With r2SCAN+rVV10, we obtain for the reaction Cl* + H* → HCl(g) (recombinative desorption; both atoms leave one Ge atom) with both atoms from the first of two neighbouring top atoms that aren't dimerised (GeH-Cl and GeH-H) on otherwise H-covered germanium(001)-2×1, strained by −1.5% in-plane (2.48 nm² supercell) a H-Cl distance at the transition state (a bond that the reaction forms) of 1.58 Å, a Ge-H distance at the transition state (a bond that the reaction breaks) of 1.70 Å, a Ge-Cl distance at the transition state (a bond that the reaction breaks) of 2.68 Å and a lower bound on the transition state's imaginary frequency of 685 cm-1. With PBEsol ΔSCF on r2SCAN+rVV10 geometries, we obtain for a Cl atom (bonded to Al) of intact adsorbed AlMeCl2 on bare Ir(111) slab (coverage 0.98 × 10¹⁴ cm⁻²) (remark: not checked against measurements) a core-level Cl 2p3/2 binding-energy shift (relative to Cl bonded to Al in gaseous AlMeCl2, after adding the adsorbate-free surface's work function) of -1.97 eV. Calculations on an O atom (bonded to 3 In and 1 Zn; to 3 In without the defect; 3.51 Å from the defect) at interstitial H (charge +1; as a hydroxyl; nearest metals Zn at 2.6 Å, In at 2.7 Å, In at 2.8 Å, Ga at 3.2 Å and Ga at 3.2 Å) in InGaZnO4 in a low-density amorphous state at 5.53 g/cm³ with r2SCAN (remark: such values missed their lab check; a learned potential made the glass; includes a lasting rearrangement of the glass) yield a quadrupole coupling C_Q of ¹⁷O of 2.01 MHz and a field-gradient asymmetry η of 0.49. Calculations on the gas-phase reaction TaBr5 + SiH4 → TaHBr4 + SiH3Br with ωB97M-V//PBE0-D3(BJ) (remark: not checked against measurements) yield an activation enthalpy at 298 K (one step, from separated reactants) of 67.8 kJ/mol, a Gibbs energy of activation at 298 K and 1 bar (one step, from separated reactants) of 109 kJ/mol, a Gibbs energy of activation at 500 K and 1 bar (one step, from separated reactants) of 138 kJ/mol and a Gibbs energy of activation at 700 K and 1 bar (one step, from separated reactants) of 168 kJ/mol. Calculations on one H2 molecule in borophosphosilicate glass with a 3:2:14 molar ratio of boron to phosphorus to silicon (model composition Si28B6P4O75) (site: bottleneck of one cell, ring atoms: 5 Si, 1 B, 1 P, 7 O, center to nearest atom of undisturbed glass: 2.1 Å, closest contact: H–O 2.38 Å) with transition-state theory on r2SCAN+rVV10 (remark: not checked against measurements; the glass is a bond-switching model; uncertain by an order of magnitude or more; a real film may be far more permeable) yield a log10 of the permeability in mol/(m s Pa) (that cell's, dilute gas, 25 °C) of -18.1, a log10 of the permeability in mol/(m s Pa) (that cell's, dilute gas, 200 °C) of -16.1, a log10 of the permeability in mol/(m s Pa) (that cell's, dilute gas, 400 °C) of -15.1 and a log10 of the permeability in mol/(m s Pa) (that cell's, dilute gas, 900 °C) of -13.9. With PBE0-D3(BJ)//ωB97X-D3(BJ), we obtain for the gas-phase ion-pair formation e⁻ + CoOI2 → CoOI⁺ (rearranged) + I⁻ + e⁻ (remark: not checked against measurements; a ground state's spin is unsure; an electronic state is unsure) a thermochemical threshold energy at 0 K of 7.25 eV. With ωB97M-V/SMD//B3LYP-D4 with no outer waters, we obtain for the aqueous equilibrium [Cu(H2O)4]⁺ + C3H3N2⁻ ⇌ [Cu(C3H4N2)(OH)] + 3 H2O (ligand, in any protonation state: imidazole) (remark: this method missed its lab check; the method's mean absolute error on like measurements is 8.1 log units) a log10 of the binding constant at 25 °C of 18.1 and a standard Gibbs energy of reaction at 25 °C of -103.4 kJ/mol. Calculations on the Σ5 (210)[001] symmetric tilt grain boundary in rock-salt TiC with r2SCAN yield a radius of the largest interstitial hole, to the nearest nucleus of 1.87 Å. With rev-vdW-DF2, we obtain for atomic P adsorbed on Si-terminated TaSi2(10-12) a net Bader charge on the adsorbate of -1.03 e, a work function change on adsorption (one adsorbate per 1.53 nm²) of 0.01 eV and a highest harmonic wavenumber of the adsorbate of 321 cm-1. Calculations on Ga on N's site in wurtzite GaN [P63mc] (charge +2, spin 1, about C3v symmetry, nucleus: Ga with 4 Ga at 2.37 to 2.59 Å, part of the defect and with the most spin) with HSE06 (remark: the isotropic part lacks core polarization) yield an isotropic ⁶⁹Ga hyperfine coupling a of -205 MHz and an axial ⁶⁹Ga hyperfine coupling b (A∥ = a + 2b) of -77.2 MHz. With CCSD(T)//ωB97X-D3(BJ), we obtain for gaseous TiF(OH)3 (name: fluorotrihydroxotitanium) (remark: not checked against measurements) a vertical ionization energy of 12.13 eV, an adiabatic ionization energy of 10.91 eV and an adiabatic electron affinity of 0.62 eV. Calculations on the gas-phase reaction GeBr2 → GeBr + Br with a collision-limit estimate on ωB97M-V//PBE0-D3(BJ) (remark: not checked against measurements) yield a log10 of an upper bound on the high-pressure rate constant in s⁻¹ (200 °C) of -19.7, a log10 of an upper bound on the high-pressure rate constant in s⁻¹ (300 °C) of -13.5 and a log10 of an upper bound on the high-pressure rate constant in s⁻¹ (400 °C) of -9.2. With HSE06, we obtain for cobalt at the barium position in tetragonal BaTiO3 [P4mm, #99] (remark: the perfect host is probably unstable at 0 K; a charge may not be stable; the carriers may be the host's own; this method missed its lab check) a highest stable charge of 3 e. Calculations on the (100) facet of body-centred cubic W with 16.2 O atoms per 100 Å² placed on it at random and then annealed (sample-averaged (N = 2), 161 Å² surface area per cell) with r2SCAN (remark: the bare face reconstructs in this cell) yield a mean W-O bond length between added atoms and the substrate of 2.01 Å. Calculations on Zr5AgIn3 [P63/mcm] (r2SCAN structure) with LAK + Boltzmann transport with a constant mean free path (remark: the same calculation in r2SCAN missed its lab check; a component's sign depends on the scattering that is assumed; so anisotropic that a polycrystal's value can lie far from the mean) yield an ordinary weak-field Hall coefficient at 295 K (negative if electron-like) (field along a) of -0.334 ×10⁻¹⁰ m³/C, an ordinary weak-field Hall coefficient at 295 K (negative if electron-like) (field along c) of 5.92 ×10⁻¹⁰ m³/C and an ordinary weak-field Hall coefficient at 295 K (negative if electron-like) (averaged over directions) of 1.75 ×10⁻¹⁰ m³/C. With CCSD(T)//PBE0-D3(BJ), we obtain for the gas-phase reaction Cu(OEt) → CuH + MeCHO (remark: not checked against measurements) an activation enthalpy at 298 K (one step) of 91.8 kJ/mol. Calculations on ruthenium in an interstitial position in orthorhombic HfO2 [Pca2_1, #29] with r2SCAN (remark: the spin is unsure; a lower state may be missing) yield a local moment on the Ru atom (charge +5, in its PAW sphere) of 1.84 μB, a local moment on the Ru atom (charge +4, in its PAW sphere) of 1.38 μB and a local moment on the Ru atom (charge +3, in its PAW sphere) of 0.75 μB. Calculations on tetragonal ScAu4 [I4/m, #87] (r²SCAN geometry) with r2SCAN + Boltzmann transport with a constant mean free path (remark: this method missed its lab check) yield an apparent carrier density from the size of the mean Hall coefficient at 295 K of 2.24 ×10²² cm⁻³ and a Hall mobility at 295 K per nm of mean free path of 1.67 cm²/(V s). With r2SCAN, we obtain for the 102 O atoms in amorphous In-Ga-Zn oxide (In:Ga:Zn = 4:1:1) (defect-free, quenched sample 1) (remark: such values missed their lab check; a learned potential made the glass) a mean size of the quadrupole coupling C_Q of ¹⁷O (over all) of 3.28 MHz, a mean size of the quadrupole coupling C_Q of ¹⁷O (over the 44 bonded to 3 metals) of 4.52 MHz and a mean size of the quadrupole coupling C_Q of ¹⁷O (over the 58 bonded to 4 metals) of 2.34 MHz. With RPBE//rev-vdW-DF2, we obtain for the bond-breaking step that turns adsorbed SiH4 into adsorbed SiH3 plus hydrogen adatom on Co/Si-terminated CoSi(100) (remark: the saddle has no imaginary mode on a rigid slab; it probably has a faster way to split; the saddle is mainly another motion than the bond's breaking) an activation barrier from the adsorbed reactant of 0.11 eV and an energy of the transition state relative to the gas-phase reactant of -0.40 eV. Calculations on an O atom (in C6H20HfN3O3Zr; bonded to H and Hf; accepting an H bond from O) of the adsorbed product of the step Hf-O-H* + Zr(NMe2)4 → Hf-O-Zr(NMe2)3* + HNMe2 (earlier: HfCl4 binds at O-H and loses Cl as HCl, then H2O replaces the grafted group's Cl with OH, releasing HCl (three times)) on (101)-oriented α-cristobalite SiO2 with a single-silanol surface concentration of 4.9 × 10¹⁴ cm⁻² (coverage 0.61 × 10¹⁴ cm⁻²) with HSE06 ΔSCF on r2SCAN+rVV10 geometries (remark: its lab check passed, but had no case like this; the product may have lower forms) yield a core-level O 1s binding energy (from the vacuum level of the adsorbate-free surface, calibrated to one measured line) of 537.92 eV and a core-level O 1s binding-energy shift (relative to the substrate's own line) of -0.03 eV. Calculations on a Ga atom (bonded to 4 O; 3.63 Å from the defect) at interstitial H (charge -1; as a hydroxyl; nearest metals Zn at 2.4 Å, Zn at 2.5 Å, Ga at 2.5 Å, Zn at 2.8 Å and In at 3.1 Å) in amorphous multicomponent oxide with In, Ga and Zn cations in a mole ratio of 1:3:2 with r2SCAN (remark: not checked against measurements; a learned potential made the glass; metals trap two of the electrons, and in HSE06 such forms are almost never as stable as charge +1; includes a lasting rearrangement of the glass; without the cell's charged background, about 0.2 eV higher per unit of positive charge; with the core hole its sign may differ) yield an initial-state Ga 1s binding-energy shift (relative to its element's mean in the defect-free film) of 0.05 eV and an initial-state Ga 1s binding-energy shift (relative to the same atom without the defect) of -0.10 eV. With PBEsol on rescaled r2SCAN geometries, we obtain for an unsupported (11-20) film with a thickness of 0.95 nm, made of hexagonal Ru [P6_3/mmc, #194] (7 monolayers) (remark: functionals differ widely on its moments) a largest atomic magnetic moment of 0.20 μB, a lowest atomic magnetic moment (negative if opposed to the largest) of 0.01 μB and a net sum of the atomic magnetic moments (per 14-atom cell) of 0.90 μB. With RPBE-D3//r2SCAN+rVV10, we obtain for AlCl3 on clean monoclinic WO3(001) (associative (non-dissociative) adsorption at 0.92 nm⁻²) (remark: not checked against measurements) an adsorption energy (against half a free Al2Cl6 molecule) of -0.80 eV. Calculations on the gas-phase dissociative electron attachment e⁻ + LuMe3 → LuMe2 + CH3⁻ with B2GP-PLYP-D3(BJ)//ωB97X-D3(BJ) (remark: not checked against measurements) yield a thermochemical threshold energy at 0 K of 2.78 eV. With ωB97M-V//ωB97X-D3(BJ), we obtain for the gas-phase dissociation TiCp(NMe2)3⁺ → TiCp(NMe2)2 + NMe2⁺ (remark: not checked against measurements; a ground state's spin is unsure; the ion is taken intact, though it has a lower isomer) a dissociation energy at 0 K of 4.87 eV. With HSE06, we obtain for a Si dangling bond backed by two Si and one O near the SiO2/Si0.75Ge0.25(001) interface, with the Si0.75Ge0.25 strained to Si (0.7 Å into the Si0.75Ge0.25 from interface 2, total charge 0, reaction: Si-H + HF → Si-F + H2) (remark: one path at one site in one model; an end point may not be fully relaxed; not checked against measurements) a forward barrier of 1.34 eV. Calculations on the etch step H2O2(g) → H2O (near the surface, with no covalent bond to it) + O (on its neighbour Si and the site's own Si), with the surface's Si-Si (the named bond) parted (the first reaction of H2O2 near the Si-Si back bond of (*Si)2Si(OH)2; once the site has reacted with 1 H2O) on (2×1)-reconstructed Si(100) carrying one H on every dimer atom (1.18 nm² supercell) with r2SCAN+rVV10 yield a O-O distance at the transition state (a bond that the reaction breaks) of 1.64 Å and a lower bound on the transition state's imaginary frequency of 363 cm-1. Calculations on the reaction Ti(CH3CH(CH3)O)* + H* → Ti* + CH3CH(CH3)OH* on Al-terminated γ-TiAl(110) with harmonic transition-state theory on r2SCAN+rVV10//rev-vdW-DF2 (remark: the same calculation in rev-vdW-DF2 missed its lab check on barriers; the energy of spin polarization is rev-vdW-DF2's; the saddle is only one stage's, and another may be higher; DFT didn't follow the whole path; the slab's lower magnetic state isn't used) yield a log10 of the forward rate constant in s⁻¹ (200 °C, per site at unit coverages) of -13.6, a log10 of the forward rate constant in s⁻¹ (300 °C, per site at unit coverages) of -8.8, a log10 of the forward rate constant in s⁻¹ (400 °C, per site at unit coverages) of -5.4 and a log10 of the backward rate constant in s⁻¹ (300 °C, per site at unit coverages) of 9.0. With TASK, we obtain for tetragonal LuPd2Si2 [I4/mmm, #139] (remark: not checked against measurements) a product ρλ of resistivity and mean free path (constant mean free path, along a) of 14.5 ×10⁻¹⁶ Ω m², a product ρλ of resistivity and mean free path (constant mean free path, along c) of 7.54 ×10⁻¹⁶ Ω m² and a product ρλ of resistivity and mean free path (constant mean free path, averaged over directions) of 11.1 ×10⁻¹⁶ Ω m². Calculations on t-ZrO2:La (P42/nmc) with 12.5% La on the cation sublattice and 3.12% charge-compensating V_O on the O sublattice (stress-free, Zr28La4O62 SQS supercell, one configuration) with PBEsol (remark: the same calculation in r2SCAN+rVV10 missed its lab check; the polar phase is strongly distorted) yield an energy relative to the polar Pca21 phase of -30.8 meV per formula unit. With scalar-relativistic CCSD(T), we obtain for an isolated pair of neutral Co and Sb atoms (lowest electronic state found, relative to the separate atoms) (remark: not checked against measurements; less sure, as one determinant describes the pair poorly) an interaction energy (1.2 Å apart) of 63.79 eV.